Simulation summary

[r²SCAN] Cd2Re2O9 (P1, no. 1): magnetic moment per atom = 0.00 μB/atom
[r²SCAN] YPd2In (Fm-3m, no. 225): electron-phonon resistivity at 300 K = 22.1 μΩ-cm
[r²SCAN] BaCdO2 (Cmc21, no. 36): calculated density = 6.64 g/cm^3, cohesive energy (E_coh) = 4.20 eV per atom
[r2SCAN, from the Fermi surface] NiBi2 (C2/m, no. 12): ⟨ωp⟩ = 4.11 eV
[PBEsol, harmonic] WPdP8 (P-31c, no. 163): minimum PBEsol ω_opt at Γ (< 0 if imaginary) = 124 cm⁻¹, highest Γ-point phonon frequency without LO-TO splitting (PBEsol) = 441 cm⁻¹, lowest phonon frequency at cell-doubling q-points (PBEsol, negative if imaginary) = 82 cm⁻¹, GGA-PBEsol frequency of the leading phonon instability (negative, 0 if absent) = 0 cm⁻¹, PBEsol highest phonon frequency ω_max = 441 cm⁻¹, average phonon frequency (PBEsol) = 285 cm⁻¹
[r2SCAN+rVV10] TlBaBr3 (R-3, no. 148): volume per atom = 40.4 Å³ per atom
[r²SCAN] TaNiP2 (P63/mmc, no. 194): calculated density = 8.97 g/cm^3, cohesive energy (E_coh) = 5.60 eV per atom, D(EF) = 0.379 per eV per atom
[r²SCAN] BaRh (R-3m, no. 166): calculated density = 5.47 g/cm^3, energy relative to competing phases = -16 meV/atom, cohesive energy (E_coh) = 3.96 eV per atom, D(EF) = 1.10 per eV per atom
[the Bethe-Salpeter equation (on r2SCAN's bands)] BPO3F2 (Cc, no. 9), gap: G0W0: BSE binding energy of the lowest singlet exciton = 1.559 eV, first bright exciton energy above S1 = 502 meV, energy of the first non-dark singlet exciton relative to the lowest singlet = 0.000 meV, total oscillator strength per unit volume of the lowest-energy bright exciton = 0.11 per nm³, oscillator strength f of the lowest-energy bright exciton, maximized over light polarization = 0.3 per nm³, singlet–triplet energy gap ΔEST = 418.7 meV
[linear response in r2SCAN] Hf3Tc3ZnGe2 (P-62m, no. 189): EPC constant λ = 0.68
[r²SCAN] ZrPtSb (F-43m, no. 216): planar-surface αs = 57 %, Q_LSP (−ε′/ε″) at 633 nm = 0.00, reflectance at 633 nm = 31 %, visible light transmittance of a film 10 nm thick = 40 %
[r2SCAN+rVV10 with independent particles and r2SCAN+rVV10's gap] SrGaSiH (P3m1, no. 156): ε∞ (IPA) = 12.90, spread of the absorption onset energy E_onset between polarisations = 0.02 eV
[r²SCAN] Na2MgGeO4 (I-4, no. 82): volume per atom = 13.1 Å³ per atom
[r2SCAN+D4] Bi2PoSe2 (R-3m, no. 166): ΔEf = -0.28 eV per atom
[r²SCAN] Cs2Te2O5 (Amm2, no. 38): volume per atom = 22.4 Å³ per atom
[PBEsol, at 300 K with vibrations] NaTmPb2 (P4/mmm, no. 123): vibrationally corrected PBEsol equilibrium volume at 300 K = 27.88 Å³ per atom
[r2SCAN+rVV10] gallium beta-alumina (GaAl11O17): ΔEf = -3.18 eV per atom
[r²SCAN] Pt2HgZn (Pmmm): calculated density = 17.03 g/cm^3, energy relative to competing phases = 92 meV/atom, cohesive energy (E_coh) = 3.61 eV per atom, D(EF) = 0.21 per eV per atom
[r²SCAN] NaZnNb3O9 (R-3, no. 148): magnetic moment per atom = 0.00 μB/atom
[HSE06] SiAsCl (Pmn21, no. 31): calculated band gap = 2.97 eV
[r²SCAN] LaCdAsO (P4/nmm, no. 129): ΔEf = -2.02 eV per atom
[r2SCAN+D4] WOCl4 (I4, no. 79): calculated density = 3.97 g/cm^3, energy relative to competing phases = -35 meV/atom [measured: density 3.971 g/cm³ (tetragonal, X-ray density)]
[r²SCAN] LiAlSiS4 (I-4, no. 82): calculated density = 2.12 g/cm^3, energy relative to competing phases = 5 meV/atom, cohesive energy (E_coh) = 4.26 eV per atom
[r²SCAN] ordered K0.75Na0.25F (Fmm2, no. 42): volume per atom = 17.4 Å³ per atom
[PBEsol] WSi (P213, no. 198): phonon-limited electrical resistivity at 300 K in the lowest-resistivity direction = 65.27 μΩ-cm, resistivity anisotropy ρ_max/ρ_min = 1.00, resistivity of a square wire of width 8 nm at 300 K = 75.1 μΩ-cm
[r2SCAN+rVV10, averaged at 300 K] BaIn2Te4 (Ama2, no. 40): ⟨mh*⟩ = 0.95 m_0
[r2SCAN+rVV10] NaAlSiTe4 (I222): calculated density = 4.28 g/cm^3, energy relative to competing phases = 8 meV/atom, cohesive energy (E_coh) = 3.32 eV per atom
[r2SCAN+rVV10] KCdGeAs2 (P-1): magnetic moment per atom = 0.00 μB/atom
[r²SCAN] ScAl3C2O2 (R-3m, no. 166): ΔEf = -1.64 eV per atom
[a learned potential, quasi-harmonic to first order, on a structure that the potential relaxed and DFT didn't] Y2TiOs3Al8 (Cmcm): thermal expansion coefficient along the c axis at 300 K from a machine-learned potential = 3.5 ppm/°C
[r2SCAN+rVV10] Cs2Ti2O5 (P-43m, no. 215): calculated density = 3.61 g/cm^3, energy relative to competing phases = 145 meV/atom, cohesive energy (E_coh) = 5.66 eV per atom
[scattering in proportion to the density of states in r2SCAN with spin-orbit coupling] MgO2 (Pnnm, no. 58), temperature: 600, doping: 21: Seebeck coefficient at 600 K and an electron concentration of 10²¹ cm⁻³ with a scattering rate proportional to the density of states = -58 μV K⁻¹, p-type Seebeck coefficient S (p = 10²¹ cm⁻³, T = 600 K, τ⁻¹ ∝ DOS) = 222 μV K⁻¹